Computed values

We ran r2SCAN+rVV10 on CoB (space group F-43m) and found that its compression modulus is 185 GPa.